Simulation summary

Calculations on hcp lanthanum(0001) surface (space group P6$_3$/mmc) (9.1 Å film) with WC (remark: doubtful: the average over energy may be far from the value at the Fermi level itself, and can even change the other way) yield a density of states within about 0.2 eV of the Fermi level of 2.341 states/eV per atom.

Calculations on TlSbPBr (space group R3m) with DFT (PBEsol) yield a density of states within about 0.2 eV of the Fermi level of 0.136 states/eV per atom.

Calculations on Pb$_3$Ge$_2$Si (space group P3m1) with PBEsol+D3 yield a density of states within about 0.2 eV of the Fermi level of 0.155 states/eV per atom.

With rSCAN, we obtain for the (111) surface of Au (space group Fm-3m) (9.3 Å film) a density of states within about 0.2 eV of the Fermi level of 0.286 states/eV per atom.

With DFT (PBEsol), we obtain for ReNbGe$_4$ (space group C2/m) a density of states within about 0.2 eV of the Fermi level of 0.322 states/eV per atom.

With DFT (PBE), we obtain for the (010) surface of Hf4ZrC2N3 (space group Imm2) (4.6 Å film) (remark: doubtful) a density of states within about 0.2 eV of the Fermi level of 0.393 states/eV per atom.

With DFT (PBEsol), we obtain for Al$_5$Ni$_2$CoRh$_2$(100) surface (space group C2/m) (17.6 Å film) a density of states within about 0.2 eV of the Fermi level of 0.460 states/eV per atom.

With WC, we obtain for hcp cobalt(0001) surface (space group P6$_3$/mmc) (18.1 Å film) a density of states within about 0.2 eV of the Fermi level of 0.900 states/eV per atom, a spin polarisation near the Fermi level of -64.76 % and a largest spin moment on one atom of 1.750 μB.

With DFT (PBE), we obtain for the (100) surface of W2Ga5 (space group P4/mbm) (4.5 Å film) a density of states within about 0.2 eV of the Fermi level of 0.406 states/eV per atom.

With DFT (PBE), we obtain for a sheet of CdPtSb$_3$ (space group I4mm) (2 layers) a density of states within about 0.2 eV of the Fermi level of 0.509 states/eV per atom.

Calculations on GaCo$_3$ (space group P6$_3$/mmc) with r2SCAN meta-GGA yield a density of states within about 0.2 eV of the Fermi level of 1.115 states/eV per atom, a spin polarisation near the Fermi level of -67.76 % and a largest spin moment on one atom of 1.605 μB.

Calculations on CoThSi$_3$(100) surface (space group I4mm) (10.3 Å film) with DFT (PBEsol) yield a density of states within about 0.2 eV of the Fermi level of 0.420 states/eV per atom.

With DFT (PBEsol), we obtain for NiCo$_2$VSi$_2$(010) surface (space group P2$_1$/m) (5.3 Å film) a density of states within about 0.2 eV of the Fermi level of 1.002 states/eV per atom.

Calculations on CoAg (space group R-3m) with DFT (PBEsol) yield a density of states within about 0.2 eV of the Fermi level of 1.118 states/eV per atom, a mean Fermi velocity of 3.198 10⁵ m/s, a spin polarisation near the Fermi level of -74.48 % and a largest spin moment on one atom of 1.756 μB.

With vdW-DF-C09, we obtain for GaInSe$_2$(110) surface (space group P4/mmm) (11.5 Å film) a density of states within about 0.2 eV of the Fermi level of 0.399 states/eV per atom.

Calculations on Bi$_2$Ca(001) surface (space group Cmcm) (4.5 Å film) with r2SCAN meta-GGA yield a density of states within about 0.2 eV of the Fermi level of 0.844 states/eV per atom.